First-principles data

When ZrSnPt3Se10 (P3m1, #156) (at a pressure of 1.5 GPa) is calculated with GFN1-xTB (tight binding) (remark: doubtful: it relaxed to a cell whose proportions differ from the given one's by over 8%), the cell volume per atom is 19.6 Å³ per atom. We ran r2SCAN+rVV10 on ZrNbGeS6 (P3m1) and found that its minimum optical phonon frequency ω_min at the Γ point (imaginary modes negative) is 27.45 cm-1. When Mn2AlGe (I4mm, #107) (+1% [110] uniaxial strain) is calculated with r2SCAN+rVV10, the Fermi velocity averaged over the Fermi surface is 2.090 10⁵ m/s, the strain energy per atom is 1.077 meV atom⁻¹ and the uniaxial stress (tension positive) is 2.624 GPa. We ran TM on YIn3Sc4Te4 (I4mm, #107) (remark: doubtful: the cell and its end members may not have kept one structure) and found that its E_mix (ref. YScTe and InScTe, both P4/nmm) is 55.70 meV atom⁻¹. We ran r2SCAN meta-GGA on Na2BiSbSe4 (P2/m, #10) and found that its minimum optical phonon frequency ω_min at the Γ point (imaginary modes negative) is 17.05 cm-1. We ran DFT (PBEsol) on ordered In0.25Ga0.75Sb (P3m1, #156) and found that its formation energy per atom is -0.08 eV per atom. We ran PET-OMAD-S (machine-learned potential) on TaNbCu3Al3 (P4mm, #99) (+3% (001) biaxial strain) and found that its minimum optical phonon frequency ω_min at the Γ point (imaginary modes negative) is 101.1 cm-1. When ZnAl4As4S (R3m, #160) is calculated with r2SCAN meta-GGA, the hole effective mass (harmonic mean over directions) is 0.338 m0.